Computed values

HSE06 hybrid DFT predicts that a neutral H interstitial in Cd2Hg2Se3Te (P3m1) (32-atom cell, from the pure elements) (remark: doubtful: it includes the strain energy of another functional's geometry) has a defect formation energy of 1.10 eV.
DFT-LDA predicts that AlGa3Te10 (P1, #1) (remark: doubtful: it includes the strain energy of another functional's geometry) has an energy of mixing from Al2Te5 and Ga2Te5 in the C2/m structure of 1.270 meV/atom.